Computed values

r2SCAN+SOC run on Cs2AcLaS4 [#10] finished: E_form = -2.20 eV per atom
hybrid DFT (HSE06) run on Sr2MnTeO6 [#87] (remark: not the ground state) finished: E_form = -2.17 eV per atom
hybrid DFT (HSE06) run on Nb10SnPb [C2/m] finished: E_form = -0.09 eV per atom
hybrid DFT (HSE06) run on BaZnAlSi2 [#119] (remark: doubtful: it includes the strain energy of another functional's geometry) finished: E_form = -0.27 eV per atom
DFT (r2SCAN) run on Mg4RhNi [#123] finished: E_form = -0.25 eV per atom
DFT (r2SCAN) run on ZnPb3S2Se2 [Pmm2] finished: E_form = -0.60 eV per atom
DFT (r2SCAN) run on Hf2PdNi3Al2 [#115] finished: E_form = -0.67 eV per atom
PET-OMat-S (machine-learned potential) run on Ag2SiSTe2 [Cmc21] finished: E_form = -0.14 eV per atom
HSE06+D3(BJ) run on IrTeI [#156] (remark: doubtful: it relaxed to a cell whose proportions differ from the given one's by over 8%) finished: E_form = -0.46 eV per atom
LAK run on NiCu2Al [#123] finished: E_form = -0.24 eV per atom
DFT-LDA run on PbMgSnHgTe4 [P2/m] finished: E_form = -0.34 eV per atom
hybrid DFT (HSE06) run on Cd2Hg2SSe2Te [#38] finished: E_form = -0.46 eV per atom
r2SCAN+D3(BJ)-ATM run on In2O3 [#62] (remark: doubtful: it includes the strain energy of another functional's geometry) finished: E_form = -1.66 eV per atom; vs experimental value: In2O3 (Ia-3): formation enthalpy = -1.93 eV/atom (298 K)
r2SCAN+D3(BJ) run on BeZn3SeTe2S [#25] finished: E_form = -0.68 eV per atom
hybrid DFT (HSE06) run on AlAsO4 [#152] (remark: doubtful: it includes the strain energy of another functional's geometry) finished: E_form = -2.09 eV per atom; vs experimental value: formation enthalpy = -1431.1 kJ/mol, or -2.4721 eV/atom (298.15 K)
DFT (r2SCAN) run on Mo4AlPt3 [#38] finished: E_form = -0.32 eV per atom
hybrid DFT (HSE06) run on Zn2Ga2Sn2BiSb5 [#5] finished: E_form = -0.10 eV per atom
hybrid DFT (HSE06) run on Mg2La2Ag3AuIn2 [C2] finished: E_form = -0.42 eV per atom
PET-OMAD-S (machine-learned potential) run on CaRh3Ga2 [P6/mmm] finished: E_form = -0.64 eV per atom
HSE06+D3(BJ) run on Ti3Sn2S5Se5 [#156] finished: E_form = -1.03 eV per atom
TM run on FeMn4 [#87] (remark: not the ground state; doubtful) finished: E_form = 0.12 eV per atom
DFT (r2SCAN) run on Ta5NbRu2 [#139] finished: E_form = -0.30 eV per atom
DFT (r2SCAN) run on Ba3SrHf2Se4S4 [#1] finished: E_form = -2.06 eV per atom
MACE-MPA-0 (machine-learned potential) run on NiAgCu2 [P4mm] finished: E_form = 0.11 eV per atom
hybrid DFT (HSE06) run on ScCuOSe [#129] finished: E_form = -2.03 eV per atom
DFT (PBEsol) run on In2Al2N3P [#25] finished: E_form = -0.44 eV per atom
DFT (r2SCAN) run on ZnHfN2 [#141] finished: E_form = -1.19 eV per atom
DFT (PBEsol) run on Y2Cu2Te [#187] finished: E_form = -0.71 eV per atom
DFT (PBEsol) run on AgSbS [#31] finished: E_form = -0.06 eV per atom
hybrid DFT (HSE06) run on In2S2Te [I41md] finished: E_form = -0.59 eV per atom
DFT-LDA run on Ba2ScAsO6 [#225] (remark: doubtful: it includes the strain energy of another functional's geometry) finished: E_form = -2.94 eV per atom
RPA@PBEsol run on MnW5Si2 [#115] (remark: doubtful: it includes the strain energy of another functional's geometry) finished: E_form = -0.02 eV per atom